{"compound": "defect-free fcc Au", "system": "normal tension on (111) at 0 K, lateral lattice clamped, no shear, smallest repeating cell (slip-free)", "method": "GGA-PBEsol", "remark": "not checked against measurements", "ideal tensile strength (the highest normal stress) [GPa]": 16.0}
{"compound": "W", "space_group": "Im-3m", "system": "ordered Rh-for-W substitution (1 per 16 W sites), neutral W15Rh supercell, space group Pm-3m, uniaxial tension along [100], transverse stresses relaxed", "method": "GGA-PBEsol", "remark": "not checked against measurements; earlier instabilities weren't tested", "ideal tensile strength (first peak of the true stress) [GPa]": 23.3, "engineering tensile strain at the peak stress [%]": 12.5, "change in the ideal tensile strength from the pure host's [%]": -22.0}
{"compound": "Hf", "space_group": "P63/mmc", "system": "in tension along [2-1-10], other stresses relaxed", "method": "RPBE", "remark": "the same calculation in r2SCAN missed its lab check", "ideal tensile strength (first peak of the true stress) [GPa]": 5.69}
{"compound": "TiSi2", "space_group": "P6222", "system": "C40-type structure, tensile axis [2-1-10], uniaxial stress state", "method": "RPBE", "remark": "the same calculation in r2SCAN missed its lab check", "ideal tensile strength (first peak of the true stress) [GPa]": 22.5}